Calculated properties

| crystal | space group | system | functional | remark | log10 of the vacancies per host atom needed to trap half of the P (100 °C) | log10 of the vacancies per host atom needed to trap half of the P (400 °C) | log10 of the vacancies per host atom needed to trap half of the P (800 °C) |
|---|---|---|---|---|---|---|---|
| orthorhombic TiSi₂ | Cmcm, no. 63 | one P atom captured by the Si monovacancy, minimum-energy site among the crystallographically distinct Si positions | RPBE on rescaled r2SCAN geometries | not checked against measurements; the lowest interstitial has a host atom off its site, which may take a high barrier to reach; in the undisturbed crystal it would dissolve less, bind to vacancies more strongly and perhaps move faster | -66.2 | -36.6 | -22.8 |